First-principles data

O_i near the a-HfO2/a-InGaZn4O7 interface, 0.3 Å into the amorphous HfO2 from interface 2, bonded to 1 O at charge +2, bonded to 1 Hf + 1 In + 1 Zn at charge -2, Fermi level at the VBM of amorphous InGaZn4O7, against O2 molecules by HISS (remark: one site in one model; includes a wider rearrangement of the stack; not converged with the cell's size; its depth differs with its charge; not checked against measurements) => formation energy (charge +2) -2.37 eV